DFT results

Q: What does r²SCAN+rVV10 give for the reaction [C4H9S]* + MoCl5 → Cl* + [C4H9S]MoCl4 at a full inhibitor layer of butanethiol (bound by BuSH + OH* → C4H9S* + H2O; 5.8 per nm²) on La₂O₃(0001) (hexagonal, hydroxylated, 10.0 OH/nm²) (1.20 nm² cell) (remark: an unconfirmed saddle; the slab has a lower form; the surface has many forms, and lower ones may exist)?
A: The partial charge of the reacting La atom at the transition state from Bader analysis is 2.09 e, the partial charge of the reacting S atom at the transition state from Bader analysis is -0.67 e, the partial charge of the reacting Mo atom at the transition state from Bader analysis is 1.85 e and the partial charge of the reacting Cl atom at the transition state from Bader analysis is -0.66 e.